Calculated properties

Within r2SCAN+rVV10, Cs2Bi2ZnSe5 [Pnma] is found to have a Zn–Se nearest-neighbor distance of 2.46 Å, a Bi–Se nearest-neighbor distance of 2.77 Å and a Cs–Se nearest-neighbor distance of 3.51 Å.

Within r2SCAN, MnGaIO6 [P-31c] is found to have an I–O nearest-neighbor distance of 1.89 Å, a Ga–O nearest-neighbor distance of 1.98 Å and a Mn–O nearest-neighbor distance of 2.21 Å.

VNi6Rh [Amm2] was studied in r2SCAN, where its Ni–Ni nearest-neighbor distance equals 2.47 Å, its V–Ni nearest-neighbor distance equals 2.49 Å and its V–Rh nearest-neighbor distance equals 2.49 Å.

Within r2SCAN, TiNiGe2 [P4/nmm] is found to have a Ni–Ge nearest-neighbor distance of 2.37 Å, a Ge–Ge nearest-neighbor distance of 2.60 Å and a Ti–Ge nearest-neighbor distance of 2.70 Å.

BaTiP2S8 [P-3] was studied in r2SCAN, where its P–S nearest-neighbor distance equals 1.99 Å, its Ti–S nearest-neighbor distance equals 2.44 Å and its Ba–S nearest-neighbor distance equals 3.46 Å.

Sr2AuZn4Al3 [P-4m2] was studied in r2SCAN, where its Zn–Al nearest-neighbor distance equals 2.58 Å, its Au–Zn nearest-neighbor distance equals 2.62 Å and its Sr–Zn nearest-neighbor distance equals 3.36 Å.

RuZnSi4 [I4/mcm] was studied in r2SCAN, where its Si–Si nearest-neighbor distance equals 2.41 Å and its Ru–Zn nearest-neighbor distance equals 2.44 Å.

ordered Mg1.5Hg1.5Pd [P-62m] was studied in r2SCAN, where its Mg–Pd nearest-neighbor distance equals 2.73 Å and its Pd–Hg nearest-neighbor distance equals 2.87 Å.

UOCl2 [Pbam] was studied in r2SCAN+U, where its U–O nearest-neighbor distance equals 2.17 Å, its U–Cl nearest-neighbor distance equals 2.76 Å and its O–Cl nearest-neighbor distance equals 2.83 Å.

Within r2SCAN, Zr2Ni2Cu [P4/mbm] is found to have a Ni–Ni nearest-neighbor distance of 2.45 Å, a Zr–Ni nearest-neighbor distance of 2.54 Å and a Ni–Cu nearest-neighbor distance of 2.71 Å.

Within r2SCAN+U+rVV10, ZnMnCl6 [P-31m] is found to have a Mn–Cl nearest-neighbor distance of 2.30 Å and a Zn–Cl nearest-neighbor distance of 2.44 Å.

SrZn2Ge2 [C2/m] was studied in r2SCAN, where its Zn–Ge nearest-neighbor distance equals 2.56 Å and its Sr–Ge nearest-neighbor distance equals 3.23 Å.

C16H16Cl2N2O3 [P-1] was studied in r2SCAN+rVV10, where its H–O nearest-neighbor distance equals 0.99 Å, its H–N nearest-neighbor distance equals 1.03 Å, its C–H nearest-neighbor distance equals 1.08 Å, its C–O nearest-neighbor distance equals 1.24 Å, its C–N nearest-neighbor distance equals 1.29 Å and its C–C nearest-neighbor distance equals 1.38 Å.

Am2(CN2)3 [C2/m] was studied in r2SCAN, where its C–N nearest-neighbor distance equals 1.21 Å and its Am–N nearest-neighbor distance equals 2.41 Å.

Ca3PtGa3Sn2 [P-62m] was studied in r2SCAN, where its Pt–Ga nearest-neighbor distance equals 2.75 Å, its Ga–Sn nearest-neighbor distance equals 2.90 Å and its Ca–Pt nearest-neighbor distance equals 2.94 Å.

Within r2SCAN+U+rVV10, CsCo2SbBr8 [R-3] is found to have a Co–Br nearest-neighbor distance of 2.34 Å, a Sb–Br nearest-neighbor distance of 2.81 Å and a Cs–Br nearest-neighbor distance of 3.86 Å.